{"formula": "amorphous In-Ga mixed oxide with a molar In-to-Ga ratio of 1:2", "case": "Ga atom (bonded to 4 O and 1 H; to 4 O without the defect; 1.79 Å from the defect) at an O vacancy holding one H (charge +1; as H on metal; the missing O was bonded to 1 In and 3 Ga; nearest metals Ga at 1.9 Å, Ga at 1.9 Å, Ga at 2.4 Å, In at 2.7 Å and Ga at 3.2 Å)", "xc": "r2SCAN", "remark": "not checked against measurements; a learned potential made the glass; without the cell's charged background, about 0.2 eV higher per unit of positive charge; with the core hole its sign may differ", "initial-state ΔBE(Ga 1s) vs. the Ga mean in the defect-free film [eV]": 0.55, "Ga 1s binding energy shift in the initial-state approximation, relative to the same atom without the defect [eV]": 0.28}